Compound, Symmetry, Method, Volume [Å³/atom]
orthorhombic CuLa₂N, "Cmcm, orthorhombic", r²SCAN, 21.4